Computed values

formula & system & theory & remark & result \\
\hline
SiI2N(C(CH3)(NCH3))(CH3)* → Me-amd* + SiI2* on the Co/Si-terminated CoSi(100) surface & Me-amd: N,N'-dimethylacetamidinate & RPBE//rev-vdW-DF2 & further bonds break past the saddle & activation barrier relative to the adsorbed reactant 0.10 eV \\
Al(C2H5)2Cl(ads) → Al(C2H5)Cl(ads) + C2H5(ads) on mixed-terminated (Al/Ir) IrAl(110) & - & rev-vdW-DF2 & this method missed its lab check & activation barrier relative to the adsorbed reactant 0.06 eV; transition-state energy relative to the gas-phase reactant -2.06 eV \\
CH3NCH2* dissociation to CH3NCH* + H* at the (111) surface of molybdenum & - & optB88-vdW//rev-vdW-DF2 & the same calculation in rev-vdW-DF2 missed its lab check & activation barrier relative to the adsorbed reactant 0.55 eV; transition-state energy relative to the gas-phase reactant -1.73 eV \\
H–N bond cleavage in adsorbed NH, leaving H* and N*, on CoSi2(110) with mixed Co/Si termination & - & RPBE//rev-vdW-DF2 & - & activation barrier relative to the adsorbed reactant 1.73 eV \\
surface reaction CCHN_ads → CHC_ads + N_ads on NiAl(110), Al/Ni termination & - & optB88-vdW//rev-vdW-DF2 & the same calculation in rev-vdW-DF2 missed its lab check & activation barrier relative to the adsorbed reactant 1.30 eV \\
splitting of Al(C2H5)2F* into Al(C2H5)F* and C2H5* on Al-terminated γ-TiAl(110) & - & r2SCAN+rVV10//rev-vdW-DF2 & the same calculation in rev-vdW-DF2 missed its lab check; the slab's lower magnetic state isn't used & activation barrier relative to the adsorbed reactant 0.09 eV; transition-state energy relative to the gas-phase reactant -1.77 eV \\
the reaction cyclo[CH2CH2CH2CH2CH2]* → cyclo[CH2CH2CH2CH2CH]* + H* on Ru(0001) & - & r2SCAN+rVV10//rev-vdW-DF2 & the same calculation in rev-vdW-DF2 missed its lab check & activation barrier relative to the adsorbed reactant 0.63 eV; transition-state energy relative to the gas-phase reactant -0.16 eV \\
the reaction SiHOCH(CH2N(CH3)2)(CH3)* → SiOCH(CH2N(CH3)2)(CH3)* + H* on Si-terminated NiSi2(111) & - & optB88-vdW//rev-vdW-DF2 & the same calculation in rev-vdW-DF2 missed its lab check & activation barrier relative to the adsorbed reactant 0.31 eV \\
SiH3I_ad → SiH3_ad + I_ad on TiSi2(021) (C49 phase, Si termination, axes b > c > a) & - & rev-vdW-DF2 & this method missed its lab check; it probably has a faster way to split; the saddle is mainly another motion than the bond's breaking; further bonds break past the saddle & activation barrier relative to the adsorbed reactant 0.00 eV; transition-state energy relative to the gas-phase reactant -0.40 eV \\
the reaction SiClI3* → SiI3* + Cl* on Ni/Si-terminated NiSi(111) & - & optB88-vdW//rev-vdW-DF2 & the same calculation in rev-vdW-DF2 missed its lab check; the path may rise further; a lower path, on which other bonds change too, may exist; only an estimate, as no saddle converged & activation barrier relative to the adsorbed reactant 0.42 eV; transition-state energy relative to the gas-phase reactant -0.46 eV \\
reaction Si(CH3)(N(C(CH3)(NCH3))(CH3))* → Me-amd* + SiCH3* on Ir(111) & Me-amd: N,N'-dimethylacetamidinate & r2SCAN+rVV10//rev-vdW-DF2 & the same calculation in rev-vdW-DF2 missed its lab check & activation barrier relative to the adsorbed reactant 0.24 eV \\
BH2* dissociation to BH* + H* at the (111) surface of copper & - & RPBE//rev-vdW-DF2 & - & activation barrier relative to the adsorbed reactant 0.52 eV \\
the reaction AlH(CH3)2Br* → AlH(CH3)Br* + CH3* on Al/Sc-terminated Al3Sc(111) & - & rev-vdW-DF2 & this method missed its lab check; only an estimate, as no saddle converged; further bonds break past the saddle & activation barrier relative to the adsorbed reactant 0.96 eV \\
cyclo[CH2CH2CH2CHCH]* -> cyclo[CH2CH2CHCHCH]* + H* on Al-terminated Al3Ta(110) & - & RPBE//rev-vdW-DF2 & the reactant is unbound in this method, so this means little & activation barrier relative to the adsorbed reactant 1.27 eV \\
CH3C(CH)CH2* dissociation to CH3C(CH)CH* + H* at the (110) surface of tungsten & - & RPBE//rev-vdW-DF2 & - & activation barrier relative to the adsorbed reactant 0.36 eV \\
formation of Mo(NH2)(CO)3* and CO* from Mo(NH2)(CO)4* on the Mo/N-terminated (001) facet of β-phase Mo2N & - & rev-vdW-DF2 & this method missed its lab check & activation barrier relative to the adsorbed reactant 0.17 eV \\
CH3NH2(ads) → CH3(ads) + NH2(ads) on mixed-terminated (Al/Rh) RhAl(110) & - & optB88-vdW//rev-vdW-DF2 & the same calculation in rev-vdW-DF2 missed its lab check & activation barrier relative to the adsorbed reactant 2.03 eV; transition-state energy relative to the gas-phase reactant 0.92 eV \\
H atom transfer from adsorbed CH3CHCH2 to the Si-terminated (112) surface of tetragonal WSi2, leaving CH3CCH2* & - & rev-vdW-DF2 & this method missed its lab check & activation barrier relative to the adsorbed reactant 1.24 eV; transition-state energy relative to the gas-phase reactant -0.10 eV \\
Nb(CH3O)2* → Nb(CH3O)* + CH3O* on Si-terminated NbSi2(10-12) & - & rev-vdW-DF2 & this method missed its lab check; the saddle has no imaginary mode on a rigid slab & activation barrier relative to the adsorbed reactant 0.12 eV \\
cleavage of hydrogen from surface-bound CH2CHCHC, with CHCHCHC and H both staying adsorbed, on Al3Ti(110) terminated by aluminum & - & rev-vdW-DF2 & this method missed its lab check & activation barrier relative to the adsorbed reactant 1.39 eV \\
reaction Rh(Cp)* → Rh(cyclo[CCHCHCHCH])* + H* on Rh(111) & - & RPBE//rev-vdW-DF2 & - & activation barrier relative to the adsorbed reactant 1.47 eV \\
reaction Ti(N(CH3)2)3(NH3)(Cp)* → Ti(N(CH3)2)3(Cp)* + NH3* on N/Ti-terminated TiN(100) & - & RPBE//rev-vdW-DF2 & only an estimate, as no saddle converged & activation barrier relative to the adsorbed reactant 0.31 eV \\
the reaction Pt(MeCp)(CH3)3* → Pt(MeCp)(CH2)(CH3)2* + H* on Pt(111) & - & optB88-vdW//rev-vdW-DF2 & the same calculation in rev-vdW-DF2 missed its lab check & activation barrier relative to the adsorbed reactant 0.88 eV; transition-state energy relative to the gas-phase reactant -0.61 eV \\
SiHN(CH3)2(ads) → N(CH3)2(ads) + SiH(ads) on hexagonal MoSi2(10-11) (Si termination) & - & RPBE//rev-vdW-DF2 & - & activation barrier relative to the adsorbed reactant 0.33 eV \\